First-principles data

hexagonal Rh3Sn2Bi (space group P-62m, hexagonal) / r²SCAN / compression modulus 127 GPa